Simulation summary

With HSE06, we obtain for a H_i center in orthorhombic barium orthosilicate in Pnma a (-1/+1) charge transition level above the VBM of 4.33 eV and a (-1/+1) charge transition level below the CBM of 2.10 eV.